formula; symmetry; theory; result
Tl₂MgPu₃O₁₂ (thallium magnesium plutonium oxide); C2/m; r²SCAN; "nearest neighbours (Pu–O) 1.83 Å; nearest neighbours (Mg–O) 2.06 Å; nearest neighbours (Tl–O) 2.82 Å"
NiAuAs₂ (nickel gold arsenide); P3̄m1; r²SCAN; "nearest neighbours (Ni–As) 2.44 Å; nearest neighbours (Ni–Au) 2.66 Å"
Ca₂Pt₄Ga₃Sb (calcium platinum gallium antimonide); P4̄m2; r²SCAN; "nearest neighbours (Pt–Ga) 2.45 Å; nearest neighbours (Pt–Sb) 2.62 Å; nearest neighbours (Ca–Pt) 3.29 Å"
Sr₂CaAs₂ (strontium calcium arsenide); Ibam; r²SCAN+rVV10; "nearest neighbours (Ca–As) 2.90 Å; nearest neighbours (Sr–As) 3.07 Å"
Br₂ClNd; Cmcm; r²SCAN+rVV10; "nearest neighbours (Nd–Cl) 2.76 Å; nearest neighbours (Nd–Br) 3.02 Å"
C3H6N10O2; Pc; r²SCAN+rVV10; "nearest neighbours (H–N) 1.01 Å; nearest neighbours (N–N) 1.13 Å; nearest neighbours (O–N) 1.24 Å; nearest neighbours (C–N) 1.33 Å"
Zr₂MoGe₆ (zirconium molybdenum germanide); C222; r²SCAN; "nearest neighbours (Ge–Ge) 2.66 Å; nearest neighbours (Mo–Ge) 2.67 Å; nearest neighbours (Zr–Ge) 2.73 Å"
HfZr₂Ni₄Sb₄ (hafnium zirconium nickel antimonide); I4̄2m; r²SCAN; "nearest neighbours (Hf–Ni) 2.56 Å; nearest neighbours (Ni–Sb) 2.59 Å; nearest neighbours (Zr–Ni) 2.59 Å"
Ba2Mg6PdGa; R-3m; r²SCAN; "nearest neighbours (Mg–Pd) 2.56 Å; nearest neighbours (Mg–Ga) 2.78 Å; nearest neighbours (Ba–Mg) 3.79 Å"
La-Zn-Al compound LaZn₉Al₂; I4₁/amd; r²SCAN; "nearest neighbours (Zn–Zn) 2.58 Å; nearest neighbours (Zn–Al) 2.61 Å; nearest neighbours (La–Zn) 3.30 Å"
Ti-Mn-Ni-Ga compound TiMnNiGa; F4̄3m; r²SCAN; "nearest neighbours (Mn–Ga) 2.58 Å; nearest neighbours (Ti–Mn) 2.58 Å; nearest neighbours (Ti–Ni) 2.58 Å"
BaCu₂O₇SrTlY; Pm; r²SCAN+U; "nearest neighbours (Cu–O) 1.92 Å; nearest neighbours (Tl–O) 2.09 Å; nearest neighbours (Y–O) 2.39 Å; nearest neighbours (Sr–O) 2.48 Å; nearest neighbours (Ba–O) 2.69 Å"
LuAuS2; P63/mmc; r²SCAN+rVV10; "nearest neighbours (Au–S) 2.28 Å; nearest neighbours (Lu–S) 2.66 Å"
BrClNbS₂; P1̄; r²SCAN+rVV10; "nearest neighbours (S–S) 2.01 Å; nearest neighbours (Nb–S) 2.47 Å; nearest neighbours (Nb–Cl) 2.57 Å; nearest neighbours (Nb–Br) 2.74 Å"
K₅Ce₂(SO₄)₆·H₂O; Cc; r²SCAN+U; "nearest neighbours (H–O) 0.97 Å; nearest neighbours (S–O) 1.45 Å; nearest neighbours (Ce–O) 2.39 Å; nearest neighbours (K–O) 2.65 Å"
NaGa(TeO3)2; Pbca; r²SCAN; "nearest neighbours (Te–O) 1.86 Å; nearest neighbours (Ga–O) 1.91 Å; nearest neighbours (Na–O) 2.43 Å"